{"formula": "CuAl₇", "sg": "P4/mmm", "case": "cobalt-for-copper substitution, 1 out of 4", "xc": "GGA-PBEsol", "remark": "doubtful", "substitution energy E_sub [eV]": -0.61}
{"formula": "TaCo2Al", "sg": "Fm-3m", "xc": "LDA", "net magnetization [Bohr magnetons per atom]": 0.40, "lab value": "saturation moment per atom 0.375 μB (L2_1)"}